First-principles data

δ′-SrSiO3 (P2_1/c) by r2SCAN with the gap of HSE06, with independent particles -> thin-film extinction coefficient (k) at λ = 193 nm 0.00, thin-film refractive index (n) at λ = 193 nm 1.86
cubic quadruple perovskite CdMn7O12 by r2SCAN, with independent particles -> thin-film extinction coefficient (k) at λ = 193 nm 1.16, thin-film refractive index (n) at λ = 193 nm 1.62
Nd6IrO12 (R-3) by r2SCAN with the gap of HSE06, with independent particles -> thin-film extinction coefficient (k) at λ = 193 nm 0.58, thin-film refractive index (n) at λ = 193 nm 2.60
PtSbTe (P213) by r2SCAN+rVV10, with independent particles -> thin-film extinction coefficient (k) at λ = 193 nm 2.13, thin-film refractive index (n) at λ = 193 nm 1.37
CuTaO3 (C2/m) by r2SCAN with the gap of HSE06, with independent particles -> thin-film extinction coefficient (k) at λ = 193 nm 0.71, thin-film refractive index (n) at λ = 193 nm 2.60
rhombohedral Sb2Te3 (R-3m) by r2SCAN+D4 with the gap of HSE06, with independent particles -> thin-film extinction coefficient (k) at λ = 193 nm 1.17, thin-film refractive index (n) at λ = 193 nm 1.23
GdCoRu (Imma) by r2SCAN, with independent particles -> thin-film extinction coefficient (k) at λ = 193 nm 2.10, thin-film refractive index (n) at λ = 193 nm 1.21
Zr2Co6C (Fm-3m) by r2SCAN, with independent particles -> thin-film extinction coefficient (k) at λ = 193 nm 2.39, thin-film refractive index (n) at λ = 193 nm 1.34
MnPd15Au4 (P4/mmm) by r2SCAN, with independent particles -> thin-film extinction coefficient (k) at λ = 193 nm 1.46, thin-film refractive index (n) at λ = 193 nm 1.10
Bi5Se8 (F-43m) by r2SCAN+rVV10, with independent particles -> thin-film extinction coefficient (k) at λ = 193 nm 1.79, thin-film refractive index (n) at λ = 193 nm 0.89
Na4PbBi3 (Pmma) by r2SCAN+rVV10, with independent particles -> thin-film extinction coefficient (k) at λ = 193 nm 1.94, thin-film refractive index (n) at λ = 193 nm 0.88
Sr3Ga4O9 (Cmm2) by r2SCAN with the gap of HSE06, with independent particles -> thin-film extinction coefficient (k) at λ = 193 nm 0.29, thin-film refractive index (n) at λ = 193 nm 2.04
V5C2 (C2/m) by r2SCAN, with independent particles -> thin-film extinction coefficient (k) at λ = 193 nm 2.62, thin-film refractive index (n) at λ = 193 nm 1.82
rutile-type VF2 by r2SCAN with the gap of HSE06, with independent particles -> thin-film extinction coefficient (k) at λ = 193 nm 0.12, thin-film refractive index (n) at λ = 193 nm 1.48
Y2CoRu3 (R-3m) by r2SCAN, with independent particles -> thin-film extinction coefficient (k) at λ = 193 nm 2.32, thin-film refractive index (n) at λ = 193 nm 1.22
Mg2GeSiN4 (Pc) by r2SCAN with the gap of HSE06, with independent particles -> thin-film extinction coefficient (k) at λ = 193 nm 0.29, thin-film refractive index (n) at λ = 193 nm 2.75
Nd2(SO4)3 (C2/c) by r2SCAN with the gap of HSE06, with independent particles -> thin-film extinction coefficient (k) at λ = 193 nm 0.00, thin-film refractive index (n) at λ = 193 nm 1.85
ZnSnBiSb (R3m) by r2SCAN+rVV10, with independent particles -> thin-film extinction coefficient (k) at λ = 193 nm 2.04, thin-film refractive index (n) at λ = 193 nm 0.82
Mg2B (Fm-3m) by r2SCAN, with independent particles -> thin-film extinction coefficient (k) at λ = 193 nm 2.12, thin-film refractive index (n) at λ = 193 nm 0.97, absorber thickness for OD = 3 at λ = 193 nm 53 nm
Ti2W (P-3m1) by r2SCAN, with independent particles -> thin-film extinction coefficient (k) at λ = 193 nm 2.42, thin-film refractive index (n) at λ = 193 nm 0.80, absorber thickness for OD = 3 at λ = 193 nm 47 nm
Y3CoO6 (Cmc2_1) by r2SCAN with the gap of HSE06, with independent particles -> thin-film extinction coefficient (k) at λ = 193 nm 0.48, thin-film refractive index (n) at λ = 193 nm 2.10
Pd5Se8 (F-43m) by r2SCAN+rVV10, with independent particles -> thin-film extinction coefficient (k) at λ = 193 nm 0.96, thin-film refractive index (n) at λ = 193 nm 1.90
Gd4SiS3 (R-3m) by r2SCAN, with independent particles -> thin-film extinction coefficient (k) at λ = 193 nm 1.55, thin-film refractive index (n) at λ = 193 nm 2.15
Fe8Co2Ge (C2/m) by r2SCAN, with independent particles -> thin-film extinction coefficient (k) at λ = 193 nm 1.69, thin-film refractive index (n) at λ = 193 nm 1.43
Mg2AgIn (Fm-3m) by r2SCAN, with independent particles -> thin-film extinction coefficient (k) at λ = 193 nm 1.49, thin-film refractive index (n) at λ = 193 nm 0.41, absorber thickness for OD = 3 at λ = 193 nm 80 nm
MgIrIn5 (P4/mmm) by r2SCAN, with independent particles -> thin-film extinction coefficient (k) at λ = 193 nm 1.85, thin-film refractive index (n) at λ = 193 nm 0.67
SrPd3Bi2 (C2/m) by r2SCAN, with independent particles -> thin-film extinction coefficient (k) at λ = 193 nm 1.76, thin-film refractive index (n) at λ = 193 nm 1.47, absorber thickness for OD = 3 at λ = 193 nm 62 nm
SrAu8Bi3 (R3m) by r2SCAN+rVV10, with independent particles -> thin-film extinction coefficient (k) at λ = 193 nm 1.92, thin-film refractive index (n) at λ = 193 nm 1.24, absorber thickness for OD = 3 at λ = 193 nm 58 nm
Pa3Ru9B2 (P-3m1) by r2SCAN, with independent particles -> thin-film extinction coefficient (k) at λ = 193 nm 2.72, thin-film refractive index (n) at λ = 193 nm 1.57
Np2NiIr3 (R-3m) by r2SCAN, with independent particles -> thin-film extinction coefficient (k) at λ = 193 nm 2.21, thin-film refractive index (n) at λ = 193 nm 1.44, absorber thickness for OD = 3 at λ = 193 nm 49 nm
LiCrSi2O6 (C2/c) by r2SCAN+U with the gap of HSE06, with independent particles -> thin-film extinction coefficient (k) at λ = 193 nm 0.17, thin-film refractive index (n) at λ = 193 nm 2.15
Mg2Ni2Sn (P4/mbm) by r2SCAN, with independent particles -> thin-film extinction coefficient (k) at λ = 193 nm 1.76, thin-film refractive index (n) at λ = 193 nm 1.12, absorber thickness for OD = 3 at λ = 193 nm 64 nm